Simulation summary

r²SCAN+rVV10 gives C2N4Zr in #60 a shear modulus of 19 GPa and a modulus of elasticity of 50 GPa. DFT-r2SCAN predicts that Pd2GeAs in Pmn21 has a shear modulus of 38 GPa and a modulus of elasticity of 105 GPa.